Simulation summary

Task: estimate the HSE06 result for Ta₄VMo (P4/mmm, No. 123).
Answer: calculated band gap 0.00 eV

Q: What does r²SCAN+SOC give for CaMo6S8 (R-3)?
A: The density of states within about 0.4 eV of the Fermi level is 0.512 states/eV per atom.

Q: What does HSE06 give for Sr4Ir2Cd3In (Cm)?
A: The density of states within about 0.4 eV of the Fermi level is 0.492 states/eV per atom and the energy of mixing from Sr2IrCd2 and Sr2IrIn2 in the C2/m structure is -4.628 meV/atom.

Task: estimate the LDA result for CaMgIn(100) surface (P4/nmm, No. 129) (17.8 Å film) (remark: doubtful: it includes the strain energy of another functional's geometry).
Answer: surface energy 0.84 J/m2

Task: estimate the TASK result for Na_Nb in GdNbO₄ (C2/c, No. 15) (1 in 4).
Answer: net spin moment of the cell 24 μB and largest spin moment on one atom 6.749 μB

Q: What does HSE06 give for Pb₂HfRuO₆(100) surface (I4/m, No. 87) (5.6 Å film) (remark: doubtful: the run may have ended in a false, metastable or unconverged electronic or spin state)?
A: The magnetic moment is 0.00 μB/atom.

Task: estimate the r²SCAN result for Fe_Mo (site 2 of 2) in ZrMo₂ReS₈ (Pmm2, No. 25) (1 in 4) (remark: doubtful: it includes the strain energy of another functional's geometry).
Answer: substitution energy 1.93 eV

Task: estimate the HSE06 result for the (100) surface of Ti2Al3 (I4/mmm) (7.0 Å film).
Answer: density of states within about 0.2 eV of the Fermi level 0.472 states/eV per atom

Q: What does PET-MAD-S 1.6 (machine-learned potential) give for Fr2NiCl6 (Fm-3m)?
A: The volume is 29.9 Å³/atom.

Task: estimate the r²SCAN result for Sb_Si (4-fold site) in Sr₂Pd₄CuSi₃ (P-4m2, No. 115) (1 in 12).
Answer: density of states within about 0.4 eV of the Fermi level 0.473 states/eV per atom

Task: estimate the PET-OMAD-S (machine-learned potential) result for a neutral As vacancy (site 3 of 3) in Ba2MgCu3As4 (P-4m2) (30-atom cell, from the pure elements).
Answer: formation energy 2.81 eV

Task: estimate the BLYP result for V₂Mo₁₃(010) surface (P-1, No. 2) (12.7 Å film).
Answer: work function 3.37 eV

Task: estimate the HSE06 result for P substituting for Ge in GeSi7 (P2/c) (1 in 4).
Answer: calculated widest gap near the Fermi level 1.091 eV and calculated gap between filled and empty levels 0.000 eV

Q: What does HSE06 give for CsK2Br3 (P-3m1)?
A: The calculated band gap is 5.47 eV.

Q: What does HSE03 give for ScCoTiSi₂ (C2/m, No. 12)?
A: The density of states within about 0.2 eV of the Fermi level is 0.347 states/eV per atom.

Task: estimate the PET-OMAD-S (machine-learned potential) result for CaVGe₃ (P6₃/mmc, No. 194).
Answer: elastic constant C44 38.63 GPa, Poisson's ratio (Hill average) 0.304, longitudinal speed of sound in a polycrystal 5.155 km/s, transverse speed of sound in a polycrystal 2.736 km/s and elastic Debye temperature 346.4 K

Task: estimate the r²SCAN result for HfTe (P-6m2, No. 187).
Answer: lattice constant a 3.751 Å, lattice constant c 3.848 Å, density 10.84 g/cm³, mean distance to the nearest neighbour 2.897 Å and shortest distance between two atoms 2.897 Å

Q: What does HSE06 give for FeCo₂(001) surface (C2/m, No. 12) (15.8 Å film)?
A: The calculated band gap is 0.00 eV.

Task: estimate the LDA result for TaNb₂W₃(110) surface (P4/mmm, No. 123) (6.8 Å film).
Answer: density of states within about 0.2 eV of the Fermi level 0.973 states/eV per atom

Q: What does r²SCAN give for Au_Cu in TiCuAl (I4mm, No. 107) (1 in 9)?
A: The substitution energy is -0.39 eV.

Task: estimate the HSE06 result for NbWPtAl3 (R3m).
Answer: bulk modulus 199 GPa

Q: What does HSE06 give for Ga_Pb (site 1 of 4) in Pb₇Se₅Te₂ (C2/m, No. 12) (1 in 21)?
A: The calculated widest gap near the Fermi level is 0.338 eV and the calculated gap between filled and empty levels is 0.000 eV.

Q: What does r²SCAN give for Mn₄CoNi₃ (Fmm2, No. 42) (remark: not the ground state; doubtful)?
A: The formation energy is 0.31 eV/atom.

Q: What does r²SCAN+SOC give for Nb₂W₅(0001) surface (R-3m, No. 166) (6.4 Å film)?
A: The work function is 4.27 eV.

Q: What does r²SCANh give for Sb_Po in Cs₂PoCl₂Br₄ (I4/mmm, No. 139) (1 in 4)?
A: The calculated widest gap near the Fermi level is 1.703 eV, the calculated gap between filled and empty levels is 0.903 eV, the net spin moment of the cell is 1 μB and the largest spin moment on one atom is 0.234 μB.

Task: estimate the r²SCAN+D3(BJ) result for the (001) surface of CaSe2O5 (C2/c) (10.7 Å film).
Answer: calculated smallest direct gap 3.767 eV

Task: estimate the r²SCAN result for the (11-20) surface of InGa4AsSb4 (R3m) (4.3 Å film).
Answer: surface energy 0.40 J/m2

Task: estimate the PET-OMat-S (machine-learned potential) result for CrPt₄ (I4/m, No. 87).
Answer: bulk modulus 209 GPa

Q: What does HSE06 give for neutral Va_O (next to 1 Cd, 1 Ga and 2 In) in CdInGaO₄ (Cm, No. 8) (28-atom cell)?
A: The calculated widest gap near the Fermi level is 1.532 eV and the calculated gap between filled and empty levels is 1.532 eV.

Q: What does PBEsol+DMFT give for TiCoNi2Al2 (Cmmm)?
A: The largest lasting moment of a d shell in the paramagnet is 0.164 μB, the largest instantaneous moment of a d shell is 1.601 μB and the mass enhancement of the quasiparticles is 1.258.

Q: What does AM05 give for Au_Mg in MgTi₄InC₂ (P-6m2, No. 187) (1 in 4)?
A: The density of states within about 0.4 eV of the Fermi level is 0.604 states/eV per atom.

Task: estimate the vdW-DF-C09 result for As_Sn in cubic Ca₂Sn (Fm-3m, No. 225) (1 in 8) (remark: doubtful: the moment doesn't fit the electron count, so bands are partly filled on this k-mesh).
Answer: calculated widest gap near the Fermi level 1.056 eV and calculated gap between filled and empty levels 0.000 eV
As measured, undoped Ca2Sn (Pnma) has a band gap of 0.9 eV (298 K, from conductivity slope or optical absorption edge, not stated which).